## CaK2Se2 in P-3m1, +0.8% biaxial strain in the (10-10) plane
PBEsol+D3(BJ) results
remark: doubtful
harmonic mean of the directional hole effective masses: 2.301 m₀

## Ga₂Al₄As₅P in #156
DFT-r2SCAN results
harmonic mean of the directional hole effective masses: 0.250 m₀
median of the energy distribution of optical transitions: 4.740 eV